First-principles data

Ga1 In1 Se3 (space group No. 9) | DFT-LDA | theoretical largest spacing between adjacent energy levels near the Fermi level: 0.680 eV | theoretical energy of the lowest unoccupied state relative to the highest occupied state: 0.680 eV
Ag2 Bi2 O2 S1 Se1 (space group No. 99) | HSE06+D3(BJ) | theoretical largest spacing between adjacent energy levels near the Fermi level: 1.231 eV | theoretical energy of the lowest unoccupied state relative to the highest occupied state: 1.231 eV
Al7 In1 N8 (space group No. 6) | HSE06 hybrid DFT | theoretical largest spacing between adjacent energy levels near the Fermi level: 4.001 eV | theoretical energy of the lowest unoccupied state relative to the highest occupied state: 4.001 eV
Ba1 Br2 Hg1 O2 Pb1 (space group No. 8), neutral bromine on the lead site, supercell size: 28 atoms | r2SCAN meta-GGA (remark: doubtful) | theoretical largest spacing between adjacent energy levels near the Fermi level: 1.351 eV
Cd4 Hg3 Te7 (space group No. 44), neutral vacancy on the cadmium sublattice (site 3 of 4), supercell size: 28 atoms | HSE06 hybrid DFT | theoretical largest spacing between adjacent energy levels near the Fermi level: 0.704 eV | theoretical energy of the lowest unoccupied state relative to the highest occupied state: 0.000 eV
Na2ThAs2 (space group P-3m1), neutral As vacancy, 45-atom cell | TASK | theoretical largest spacing between adjacent energy levels near the Fermi level: 0.941 eV | theoretical energy of the lowest unoccupied state relative to the highest occupied state: 0.000 eV
Co1 F6 Li2 Na1 (space group No. 146) | PBEsol0 (remark: doubtful) | theoretical largest spacing between adjacent energy levels near the Fermi level: 4.620 eV
cubic double perovskite strontium aluminum niobate | HISS | theoretical largest spacing between adjacent energy levels near the Fermi level: 5.438 eV | theoretical energy of the lowest unoccupied state relative to the highest occupied state: 5.438 eV
silicon dioxide (SiO₂) (space group No. 122), platinum-for-silicon substitution, 1/16 substitution | HSE06 hybrid DFT (remark: doubtful) | theoretical largest spacing between adjacent energy levels near the Fermi level: 2.233 eV [experimental value: undoped SiO2 (phase not stated): band gap 9.0 eV (indirect)]
Mg3Pb5S8 (space group Amm2) | HSE06 hybrid DFT | theoretical largest spacing between adjacent energy levels near the Fermi level: 1.518 eV | theoretical energy of the lowest unoccupied state relative to the highest occupied state: 1.518 eV
Sc3InAl3N7 (space group Cm), Mg substituting for Sc (site 3 of 3), 1 in 9 | HSE06 hybrid DFT | theoretical largest spacing between adjacent energy levels near the Fermi level: 2.813 eV | theoretical energy of the lowest unoccupied state relative to the highest occupied state: 0.000 eV
Mg1 O3 V1 (space group No. 63), iridium-for-vanadium substitution, 1/6 substitution | HSEsol | theoretical largest spacing between adjacent energy levels near the Fermi level: 2.537 eV | theoretical energy of the lowest unoccupied state relative to the highest occupied state: 2.537 eV | M_tot per cell: 4 μ_B | maximum local spin moment: 0.772 μ_B